| crystal | space group | system | functional | remark | result | measured |
|---|---|---|---|---|---|---|
| CsTaI6 | C2/c | neutral I vacancy (site 1 of 3), 32-atom cell | HSE06 | - | computed widest gap in the density of states around EF 1.064 eV; computed E_LUMO − E_HOMO 0.565 eV; total spin magnetic moment of the cell 1 Bohr magnetons; highest spin magnetic moment among all atomic sites 0.718 Bohr magnetons | - |
| ordered Ga0.75Al0.25P0.5Sb0.5 | R3m | - | SevenNet-0 (machine-learned potential) | - | elastic constant C44 12.54 GPa; Poisson's ratio (Voigt–Reuss–Hill average) 0.340; calculated Vickers hardness (empirical relation) 2.546 GPa; isotropic aggregate VP 3.942 km/s; transverse sound velocity vt of the polycrystalline aggregate 1.940 km/s; Debye temperature from elastic wave velocities 221.5 K | - |
| AlGaZn2La | - | thin (100)-oriented layer, thickness ≈ 10 Å, indexed as {100} in the underlying tetragonal cell, In substituted for the outermost Al | r²SCAN | doubtful | density of states N(E) averaged over approximately EF ± 0.2 eV 0.523 states/eV per atom | - |
| PtS2Cl2 | C2/m | ultrathin sheet, thickness of 3 layers | rVV10 | - | ionisation energy 7.03 eV | - |
| Cu4Sc2YLaO8 | C2/m | - | r²SCAN | doubtful | average electron effective mass 0.98 mₑ | - |
| Ni3CuSn3 | Cm | (010) surface, 8.1 Å film | r²SCAN | - | surface energy per unit area 1.13 J/m^2 | - |
| RhSrGe3 | I4mm | - | BEEF-vdW | - | density of states N(E) averaged over approximately EF ± 0.4 eV 0.389 states/eV per atom | - |
| Bi2TbLi3 | P-3m1 | - | MACE-MPA-0 (machine-learned potential) | - | formation energy -0.68 eV per atom | - |
| Pt2LuSi2 | P4/nmm | neutral vacancy on the platinum sublattice (5-fold site), 30-atom supercell, referenced to the pure elements | r²SCAN | - | formation enthalpy 3.16 eV | - |
| Hf3CoGa3 | C2/m | - | r2SCAN+rVV10 | - | formation energy -0.54 eV per atom | - |
| HgCd2Te3 | P3m1 | neutral vacancy on the mercury sublattice (site 1 of 2), 36-atom simulation cell | HSE06 | doubtful: the k-mesh, or the interpolation on it, may be too coarse | computed widest gap in the density of states around EF 0.672 eV | - |
| V11Cr | Cmmm | (010) surface, 12.5 Å film | r2SCAN+rVV10 | - | density of states N(E) averaged over approximately EF ± 0.2 eV 1.517 states/eV per atom | - |
| TaAs2 | I4/mmm | - | r²SCAN | - | lattice parameter a 3.420 Å; c-axis lattice parameter 8.527 Å; crystal density 11.01 g cm⁻³; average nearest-neighbor distance 2.759 Å; minimum nearest-neighbour distance 2.747 Å | TaAs2 (NbAs2 type, C2/m): density = 10.34 g/cm³ (X-ray density, X-ray diffraction) |
| Mn2Ge | P6_3/mmc | arsenic substituting for manganese (11-fold site), site fraction 1/24 | r²SCAN | - | energy of substitution 1.87 eV | - |
| BiLa3O3 | C2/m | - | r2SCAN0 | - | computed widest gap in the density of states around EF 1.983 eV; computed E_LUMO − E_HOMO 1.983 eV | - |
| Cu2AgMg | - | thin (100)-oriented layer, ~10 Å slab cut parallel to the {110} planes of the tetragonal parent structure | SOGGA | - | workfunction 3.95 eV | - |